{"compound": "Pb₄SSe₂Te", "space_group": "#47", "system": "arsenic atom occupying a sulfur lattice site (AsS), substitution level 1/4", "method": "MACE-MPA-0 (machine-learned potential)", "substitution energy [eV]": 1.39}
{"compound": "Ge₃N₄", "space_group": "#220", "system": "aluminum atom occupying a germanium lattice site (AlGe), substitution level 1/12", "method": "LDA", "remark": "doubtful: it includes the strain energy of another functional's geometry", "substitution energy [eV]": -1.34}
{"compound": "Ba2ZnGe2O7", "space_group": "P-421m", "system": "Sb substituting for Ge, 1 in 4", "method": "MACE-MPA-0+D3(BJ) (machine-learned potential)", "substitution energy [eV]": 2.21}
{"compound": "Cd6S3SeTe2", "space_group": "P3m1", "system": "P substituting for Te (site 1 of 2), 1 in 6", "method": "PBE", "substitution energy [eV]": 1.14}
{"compound": "ordered AlSe₀.₈₇₅S₀.₁₂₅", "space_group": "#6", "system": "antimony atom occupying a selenium lattice site (SbSe) (site 5 of 7), substitution level 1/14", "method": "rSCAN", "remark": "doubtful: it includes the strain energy of another functional's geometry", "substitution energy [eV]": 2.99}
{"compound": "Pd₂Ge", "space_group": "#157", "system": "gallium atom occupying a germanium lattice site (GaGe) (site 1 of 2), substitution level 1/9", "method": "r²SCAN", "remark": "doubtful: it includes the strain energy of another functional's geometry", "substitution energy [eV]": -0.37}
{"compound": "InGaP2", "space_group": "Cm", "system": "As substituting for P (site 2 of 6), 1 in 18", "method": "PBEsol", "substitution energy [eV]": 0.16}
{"compound": "Ac₃In", "space_group": "#194", "system": "barium atom occupying an actinium lattice site (BaAc), substitution level 1/18", "method": "r²SCAN", "substitution energy [eV]": 0.09}
{"compound": "SrCuP", "space_group": "P63/mmc", "system": "Si substituting for P, 1 in 8", "method": "revPBE", "remark": "doubtful: it includes the strain energy of another functional's geometry", "substitution energy [eV]": 1.44}
{"compound": "Hg₃S₂Te", "space_group": "#5", "system": "arsenic atom occupying a sulfur lattice site (AsS), substitution level 1/8", "method": "PBE+D3(BJ)", "substitution energy [eV]": 1.15}
{"compound": "wurtzite AlN", "space_group": "P63mc", "system": "Ga substituting for Al, under +2.4% of biaxial strain in the (0001) plane, 1 in 36", "method": "PBEsol", "substitution energy [eV]": 1.76}
{"compound": "ordered NiGe₀.₂₅Si₀.₇₅", "space_group": "#146", "system": "aluminum atom occupying a germanium lattice site (AlGe), substitution level 1/4", "method": "LDA", "remark": "doubtful: it includes the strain energy of another functional's geometry", "substitution energy [eV]": -1.69}
{"compound": "Nb₂Cr₂CN", "space_group": "#99", "system": "manganese atom occupying a chromium lattice site (MnCr) (next to 1 N), substitution level 1/8", "method": "LDA", "remark": "doubtful", "substitution energy [eV]": 0.08}
{"compound": "ZrTi₂PdSi₄", "space_group": "#6", "system": "cobalt atom occupying a palladium lattice site (CoPd), substitution level 1/4", "method": "PET-OMat-S (machine-learned potential)", "substitution energy [eV]": 0.17}
{"compound": "CdZnSSe", "space_group": "#156", "system": "gallium atom occupying a cadmium lattice site (GaCd) (next to 1 S and 3 Se), substitution level 1/8", "method": "LDA", "remark": "doubtful: it includes the strain energy of another functional's geometry", "substitution energy [eV]": 0.62}
{"compound": "PdTe₂", "space_group": "#205", "system": "platinum atom occupying a palladium lattice site (PtPd), substitution level 1/8", "method": "PBEsol", "substitution energy [eV]": 0.08}
{"compound": "cubic perovskite KMgF₃", "system": "aluminum atom occupying a magnesium lattice site (AlMg), substitution level 1/7", "method": "MACE-MPA-0 (machine-learned potential)", "substitution energy [eV]": 1.48}
{"compound": "ordered Mg₀.₇₅Zn₀.₂₅O", "space_group": "#166", "system": "fluorine atom occupying an oxygen lattice site (FO) (next to 3 Mg and 3 Zn), substitution level 1/16", "method": "PBE", "remark": "doubtful: it includes the strain energy of another functional's geometry", "substitution energy [eV]": 1.12}
{"compound": "NiSe2", "space_group": "Pa-3", "system": "S substituting for Se, 1 in 16", "method": "PET-OMAD-S (machine-learned potential)", "substitution energy [eV]": 0.02}
{"compound": "Al₂H₃P₃O₉", "space_group": "#176", "system": "nitrogen atom occupying an oxygen lattice site (NO) (2-fold site), substitution level 1/18", "method": "r²SCAN", "remark": "doubtful: it includes the strain energy of another functional's geometry", "substitution energy [eV]": 5.22}
{"compound": "IrCu₂Al₃", "space_group": "#12", "system": "germanium atom occupying an aluminum lattice site (GeAl) (14-fold site), substitution level 1/12", "method": "PBEsol", "substitution energy [eV]": 1.46}
{"compound": "Zr₂Rh", "space_group": "#140", "system": "gold atom occupying a rhodium lattice site (AuRh), substitution level 1/8", "method": "r²SCAN", "substitution energy [eV]": 0.44}
{"compound": "TaMoS₄", "space_group": "#187", "system": "chlorine atom occupying a sulfur lattice site (ClS) (next to 3 Mo), substitution level 1/16", "method": "PBE+D3(BJ)", "substitution energy [eV]": 0.70}
{"compound": "cubic Laves phase MgZn₂", "system": "titanium atom occupying a magnesium lattice site (TiMg), substitution level 1/8", "method": "revPBE", "substitution energy [eV]": -0.06}
{"compound": "β-cristobalite SiO₂", "space_group": "#122", "system": "aluminum atom occupying a silicon lattice site (AlSi), 1-in-8 doping, with +1% equibiaxial strain parallel to (001)", "method": "SevenNet-0 (machine-learned potential)", "substitution energy [eV]": 1.88}
{"compound": "KNbO3", "space_group": "P4mm", "system": "Ba substituting for K, 1 in 8", "method": "PBE", "remark": "doubtful: it includes the strain energy of another functional's geometry", "substitution energy [eV]": -2.02}
{"compound": "AgAuF₄", "space_group": "#140", "system": "sodium atom occupying a silver lattice site (NaAg), substitution level 1/4", "method": "LDA", "substitution energy [eV]": -3.98}
{"compound": "TaNbGa6", "space_group": "P4/mmm", "system": "Zn substituting for Ga (next to 8 Ga and 4 Ta), 1 in 24", "method": "r²SCAN", "substitution energy [eV]": -0.13}
{"compound": "Cd₂ZnTe₃", "space_group": "#156", "system": "indium atom occupying a zinc lattice site (InZn), substitution level 1/4", "method": "MACE-MPA-0 (machine-learned potential)", "substitution energy [eV]": 0.60}
{"compound": "Cu", "space_group": "#225", "system": "palladium at a substitutional site (PdCu), substitution level 1/27", "method": "SevenNet-0 (machine-learned potential)", "substitution energy [eV]": -0.34}
{"compound": "In₂GaAlSb₄", "space_group": "#156", "system": "zinc atom occupying an indium lattice site (ZnIn) (site 2 of 2), substitution level 1/8", "method": "PET-MAD-S 1.6 (machine-learned potential)", "substitution energy [eV]": 0.19}
{"compound": "HfTi3N4", "space_group": "R-3m", "system": "Pb substituting for Ti (site 2 of 2), 1 in 12", "method": "PBEsol", "substitution energy [eV]": 9.03}